Computed values

cuprostibite (Cu2Sb), +1.5% biaxial strain in the (001) plane | WC | density of states within about 0.2 eV of the Fermi level: 0.322 states/eV per atom
AgO [P4_2/mmc, #131] | DFT-LDA | density of states within about 0.2 eV of the Fermi level: 0.444 states/eV per atom | mean Fermi velocity: 3.597 10⁵ m/s
NbFeCo3Cu3 [P-4m2] | DFT-LDA | density of states within about 0.2 eV of the Fermi level: 0.588 states/eV per atom | spin polarisation near the Fermi level: -65.13 % | largest spin moment on one atom: 2.759 μB
ZrLaBr2 [R3m, #160], -0.5% biaxial strain in the (0001) plane | DFT-LDA (remark: doubtful: the average over energy may be far from the value at the Fermi level itself, and can even change the other way) | density of states within about 0.2 eV of the Fermi level: 1.101 states/eV per atom
Co4WTa [F-43m, #216] | r²SCAN | density of states within about 0.2 eV of the Fermi level: 0.912 states/eV per atom | spin polarisation near the Fermi level: 2.08 % | largest spin moment on one atom: 1.629 μB
HfTi2CN2 [Immm, #71], -0.8% biaxial strain in the (100) plane | GGA-PBEsol | density of states within about 0.2 eV of the Fermi level: 0.319 states/eV per atom | energy relative to the unstrained cell: 2.521 meV/atom | mean in-plane stress, positive in tension: -4.855 GPa
HfSi [Cmmm, #65] | LAK | density of states within about 0.2 eV of the Fermi level: 0.422 states/eV per atom | mean Fermi velocity: 5.708 10⁵ m/s
HfTa2Nb2N5 [I4mm], +1.6% biaxial strain in the (001) plane | revTPSS (remark: doubtful) | density of states within about 0.2 eV of the Fermi level: 0.386 states/eV per atom